DFT results

The (010) surface of In4AlP3Sb2 in Cm (8.5 Å film) was studied in GGA-PBEsol, where its mean NN distance equals 2.520 angstrom, its z_max − z_min of the slab's atomic positions equals 7.564 angstrom and its minimum atomic pair distance r_min equals 2.328 angstrom.
Within HSE06@PBE, Sn3S2Se4 in C2/m is found to have a calculated direct band gap of 1.486 eV.
Pd3IrCo12 in P-6m2 was studied in SevenNet-l3i5 (machine-learned potential), where its volume per atom equals 12.2 Å³/atom.
The (101) surface of PtAu in P4/mmm (3.7 Å film) was studied in GGA-PBE, where its work function equals 5.05 eV.
Hf2S2TeSe in P-1 was studied in r²SCAN+D3(BJ), where its mass per unit volume equals 6.822 g/cm3, its mean NN distance equals 2.602 angstrom, its a equals 7.244 angstrom, its cell parameter along the b axis equals 7.455 angstrom, its c-axis length equals 7.456 angstrom and its mean interatomic distance between selenium and its 3 nearest neighbouring atoms equals 2.675 angstrom.
Within GGA-PBE, a zinc-blende InSb(110) slab in F-43m (6.9 Å thick film) is found to have an electron affinity of 4.40 eV. Experiment gives it an electron affinity of 4.59 eV (single crystal, (110) face, photoelectric threshold minus gap).
Within HSE06@PBE, a two-dimensional crystal of BiSbSe2Te in R3m (3 ML) is found to have an electron affinity of 4.54 eV.
A neutral Mo vacancy in Ti2MoSi6 in C222 (simulation box of 36 atoms) was studied in optB88-vdW, where its density of states within about 0.4 eV of the Fermi energy equals 0.362 states/eV per atom.
MgZn4S4Se in R3m was studied in PET-MAD-S 1.6+D3(BJ) (machine-learned potential), where its heat of formation equals -1.11 eV per atom.
Within GGA-PBE, a FeNiSi2(001) slab in P21 (8.9 Å thick film) (remark: doubtful) is found to have a mean NN distance of 2.282 angstrom, a z_max − z_min of the slab's atomic positions of 8.144 angstrom and a minimum atomic pair distance r_min of 2.234 angstrom.
ScBSe3 in I-4m2 (-1.5% biaxial strain in the (001) plane, indexed on the ordered cell) was studied in GGA-PBE, where its density of states within about 0.4 eV of the Fermi energy equals 0.233 states/eV per atom.
Within GGA-PBEsol, ordered CdTe0.75S0.25 in P-43m is found to have a mass per unit volume of 5.669 g/cm3, a mean NN distance of 2.659 angstrom, an a of 6.327 angstrom, a mean interatomic distance between tellurium and its 4 nearest neighbouring atoms of 2.798 angstrom and a mean interatomic distance between sulfur and its 4 nearest neighbouring atoms of 2.576 angstrom.
Within PET-OMat-S (machine-learned potential), Li2VAlO4 in Pmmn is found to have a polycrystalline shear modulus in the Voigt-Reuss-Hill approximation of 55.39 GPa and a polycrystalline Young's modulus (Hill) of 142.8 GPa.
A neutral V vacancy in a sheet of VS2 (36-atom cell) was studied in GGA-PBE, where its density of states within about 0.4 eV of the Fermi energy equals 0.513 states/eV per atom, its electron spin polarization in an energy window around E_F equals 5.35 %, its cell spin magnetic moment equals 2.899 μ_B and its maximum spin magnetic moment on a single atom equals 0.496 μ_B.
Within PET-OMAD-S (machine-learned potential), ordered Si0.25Ge0.75C in P-43m is found to have a volume per atom of 11.5 Å³/atom.
Within GGA-PBE, the (100) surface of TiSi in Cmmm (9.0 Å film) is found to have a work function of 3.83 eV.